DFT results

At the GGA-PBEsol level, RbK2OsO4 in I-4m2, tetragonal (remark: without LO-TO splitting) shows a highest zone-center phonon frequency of 831 cm⁻¹.

According to MACE-MPA-0 (machine-learned potential), a substitutional Zn impurity at the Ga site (Zn_Ga) in Zr3GaN2 in P63/mmc, hexagonal (on 1 of 6 sublattice sites) has a substitution energy of 0.70 eV.

At the r2SCAN+rVV10 level, the (001) surface of SrNi4P2 in P42/mnm, tetragonal (thickness t = 5.2 Å) shows a surface energy of 1.58 J/m².

According to r²SCAN, V3CrRh20 in Fmm2, orthorhombic has a volume of 13.5 Å³ per atom.

At the GGA-PBEsol level, RbSb in P21/c shows a calculated widest gap near the Fermi level of 0.640 eV and a calculated gap between filled and empty levels of 0.640 eV. Experimentally, RbSb (P212121) has a band gap of 0.88 eV.

According to GGA-PBEsol, Cs3KNa2P3H3 in R3, rhombohedral has a formation energy of -0.33 eV per atom.

At the r²SCAN level, a neutral vacancy on the Li sublattice (V_Li) (site 3 of 5) in Li8TeSe3O16 in P2, monoclinic (28-atom simulation cell) (remark: doubtful: the cell, or its vacuum, may be too small for this result) shows a largest spin moment on one atom of 0.434 μB.

According to HSE, the (100) surface of NpAu2Si2 in I4/mmm, tetragonal (thickness t = 4.2 Å) has a density of states within about 0.2 eV of the Fermi level of 0.245 states/eV per atom, a spin polarisation near the Fermi level of 24.79 % and a largest spin moment on one atom of 3.749 μB.

According to r²SCAN, a substitutional W impurity at the Sc site (W_Sc) (15-fold site) in Sc5Si3 in P63/mcm, hexagonal (on 1 of 30 sublattice sites) has a density of states within about 0.4 eV of the Fermi level of 0.598 states/eV per atom.

At the GGA-PBEsol level, ordered ScTiNi4Al0.5Ga1.5 in Cm, monoclinic shows a formation energy of -0.57 eV per atom.

At the GGA-PBEsol level, Cd substituting for Ca in Ca2Pd6As3 in P31m (1 in 6) shows a substitution energy of 2.65 eV.

According to HSE06+D3(BJ), a sheet of ZrTaSn2Se8 in P2/m (1 layer) (remark: doubtful) has a work function of 5.48 eV.

At the r²SCAN level, Ga4SnSb2Te in Fmm2, orthorhombic shows a volume of 29.4 Å³ per atom.

According to r²SCAN, NiTe in I4/m, tetragonal has a calculated band gap of 0.00 eV.

At the r2SCAN+rVV10 level, the (010) surface of Si2CGe in Cm (10.0 Å film) shows an electron affinity of 4.29 eV.

According to r²SCAN, the (110) surface of SrAg2Al2 in P4/nmm, tetragonal (thickness t = 4.4 Å) has a work function of 3.39 eV.